Computed values

PET-OMAD-S (machine-learned potential) run on osbornite (NTi) finished: longitudinal speed of sound in a polycrystal = 9.546 km/s, transverse speed of sound in a polycrystal = 5.481 km/s, elastic Debye temperature = 862.5 K; vs experiment: longitudinal speed of sound 9.4 km/s (Brillouin scattering), transverse speed of sound 5.72 km/s (Brillouin scattering), Debye temperature 636 K (B1, calorimetric, computed per mole of metal atoms, not per mole of all atoms, low-temperature specific heat)
GGA-PBE run on BGa6Si2 (P-62m) finished: formation energy = 0.3 eV/atom